Calculated properties

NiAuIn intermetallic [Imma] (under uniaxial strain of +1% in the [010] direction) was studied in r²SCAN (remark: without LO-TO splitting), where its maximum zone-center phonon frequency (no LO-TO splitting) equals 246 1/cm.